Formula & Symmetry & System & experiment & Method & Calculated band gap [eV] \\
\hline
Cu2TlAlSe4 & Fmm2 & - & - & B1WC & 0.37 \\
tetragonal dimolybdenum nitride & - & +2.4% uniaxial strain along [110] & unstrained Mo2N (phase not stated): band gap 0 eV (a metal, no gap) & vdW-DF-cx & 0.00 \\